Simulation summary

formula & space group & system & functional & remark & result \\
\hline
D019 InTi$_{3}$ & - & - & vdW-DF & doubtful: it includes the strain energy of another functional's geometry & ΔH$_{f}$ -0.1 eV per atom \\
orthorhombic AgBC$_{4}$P$_{2}$N$_{2}$ & Cmm2 & - & DFT (PBEsol) & - & ΔH$_{f}$ 0.7 eV per atom \\
tetragonal Zn$_{2}$SeTe & P-4m2 & +1% uniaxial deformation along [001] & CHGNet 0.3.0 (machine-learned potential) & - & strain energy E$_{s}$ 0.240 meV/atom; uniaxial stress (tension positive) 0.239 GPa \\
monoclinic Pb$_{2}$La$_{2}$SO$_{3}$Cl$_{2}$ & Pm & - & HSE06 hybrid DFT & - & V/N 24 Å3/atom \\
cubic CaRaBaSO$_{6}$ & F-43m & - & DFT (PBEsol) & - & lowest ω$_{opt}$(Γ) (< 0 if imaginary) 116.1 cm-1; average ε$_{∞}$ 4.246; directionally averaged long-wavelength refractive index 2.061; linear birefringence (e-ray index minus o-ray index) 0.000 \\
SrInP & P3m1 & - & DFT (PBEsol) & - & harmonic mean of the directional hole effective masses 0.248 m_0; shear modulus (VRH average) 25.99 GPa; polycrystalline Young's modulus (Hill) 64.74 GPa; C$_{11}$ 86.43 GPa; C$_{12}$ 23.40 GPa \\
monoclinic IO$_{2}$F & Cc & under biaxial strain of +3% in the (010) plane, other dimensions fixed & PBEsol+D3(BJ) & doubtful: this method may have relaxed the cell to another structure than the given one; without LO-TO splitting & highest-frequency Γ mode without LO–TO splitting 779 cm-1 \\
ScAlN2 & I41/amd & - & AM05 & - & calculated energy band gap 0.8 eV \\
monoclinic Ba$_{2}$CaSnTe$_{4}$ (barium calcium tin telluride) & P2/m & - & AM05 & doubtful & electron effective mass 0.40 m_0 \\
Ti3Rh5 & P4/mmm & - & DFT-LDA & - & density of states within about 0.2 eV of the Fermi energy 0.864 states/eV per atom \\
1T-HfSe$_{2}$ & - & -1% uniaxial deformation along [11-20] & PET-MAD-S 1.6+D3(BJ) (machine-learned potential) & - & average lattice thermal conductivity at 300 K 5.971 W/m-K; phonon thermal conductivity perpendicular to the c-axis at 300 K 8.213 W/m-K; κ$_{L}$,c(300 K) 1.487 W/m-K; mean κ$_{lat}$ of the monoisotopic crystal at T = 300 K 6.021 W/m-K \\
hexagonal V$_{4}$LiCuC$_{2}$ (vanadium lithium copper carbide) & P-6m2 & in the V$_{4}$AuCuC$_{2}$ lattice & DFT (PBEsol) & - & electrical resistivity at 300 K 75 μΩ cm \\
Pb2Zn2S3Te & Pm & - & SCAN+rVV10 & - & V/N 26 Å3/atom \\
trigonal FrLi$_{3}$S$_{2}$ (francium lithium sulfide) & P-3m1 & under biaxial strain of +2% in the (10-10) plane, other dimensions fixed & DFT (PBEsol) & - & strain energy E$_{s}$ 1.365 meV/atom; ⟨σ$_{∥}$⟩ (tension positive) 0.320 GPa \\
tetragonal Ta$_{2}$W$_{2}$Cu intermetallic & I4/mmm & - & HSE06 hybrid DFT & - & V/N 16 Å3/atom \\
orthorhombic ZrSi$_{2}$C$_{3}$ & Imm2 & - & r2SCAN meta-GGA & without LO-TO splitting & highest-frequency Γ mode without LO–TO splitting 798 cm-1 \\